Computed values

| formula | symmetry | theory | calculated electronic band gap [eV] |
|---|---|---|---|
| cubic perovskite cesium calcium fluoride | - | GW (G0W0@r2SCAN) | 11.29 |
| GePb$_{2}$SnTe$_{4}$ | P4/mmm | r2SCAN+rVV10 | 0.00 |